First-principles data

## hexagonal Na3Bi (P63/mmc), (0001) surface, 9.6 Å film
DFT (LDA) results
surface formation energy: 0.30 J/m²

## Ge2SiC (P3m1), (11-20)-oriented surface, film 7.2 angstroms in thickness
PET-MAD-S 1.6 (machine-learned potential) results
surface formation energy: 0.89 J/m²